First-principles data

PBEsol predicts that Hf2V3Rh (R-3m) has a DOS near EF (about ±0.2 eV) of 0.705 states/eV per atom, an arithmetic mean of the Voigt and Reuss shear moduli of 68.25 GPa, a Young's modulus (Voigt–Reuss–Hill average) of 182.5 GPa, an elastic tensor component C11 of 261.2 GPa, an elastic tensor component C12 of 131.3 GPa and an elastic tensor component C13 of 153.9 GPa.
r2SCAN+rVV10 predicts that ZrFe4Au (F-43m) (-1% isotropic strain within the (001) plane) has a DOS near EF (about ±0.2 eV) of 0.434 states/eV per atom, a near-EF spin polarization of -19.11 % and a maximum site-projected spin moment of 2.636 μ_B.
r2SCAN+rVV10 gives Ag2Au2SnSb (P4mm) a DOS near EF (about ±0.2 eV) of 0.294 states/eV per atom.
vdW-DF2 gives Y2SnAlC (P4/mmm) a DOS near EF (about ±0.2 eV) of 0.529 states/eV per atom.
PBEsol gives NaMgLa2 (Pmm2) a DOS near EF (about ±0.2 eV) of 0.950 states/eV per atom, an average band velocity magnitude at EF of 3.688 10⁵ m/s, an arithmetic mean of the Voigt and Reuss shear moduli of 11.00 GPa, a Young's modulus (Voigt–Reuss–Hill average) of 28.04 GPa, a direction-averaged ωp of 4.349 eV and a mean ρ0 × λ over crystal directions of 13.26 10⁻¹⁶ Ω m².
r2SCAN gives Ti4PtCu (P4/mmm) (constrained to the Ti4PtAg lattice) a DOS near EF (about ±0.2 eV) of 0.684 states/eV per atom.
HSE06 predicts that CaLaNi (I4mm) has a DOS near EF (about ±0.2 eV) of 0.819 states/eV per atom.
PBEsol predicts that Mn2CdZnO4 (I-42m) (on the lattice of Mg2CdZnO4) has a DOS near EF (about ±0.2 eV) of 0.210 states/eV per atom, a near-EF spin polarization of 84.94 % and a maximum site-projected spin moment of 3.964 μ_B.
WC predicts that Fe2Ga3 (P-3m1) has a DOS near EF (about ±0.2 eV) of 0.595 states/eV per atom, a near-EF spin polarization of -48.91 % and a maximum site-projected spin moment of 1.951 μ_B.
LDA gives ordered CsTaTe0.5S0.5Se2 (P1) (constrained to the Cs2V2TeSSe4 lattice) a DOS near EF (about ±0.2 eV) of 0.219 states/eV per atom.
r2SCAN gives Ag3Sn (Pmm2) (remark: doubtful: the k-mesh, or the interpolation on it, may be too coarse) a DOS near EF (about ±0.2 eV) of 0.268 states/eV per atom.
HSE06 gives LuAuGe (P63mc) (-2% uniaxial strain along [1-100]) a DOS near EF (about ±0.2 eV) of 0.104 states/eV per atom.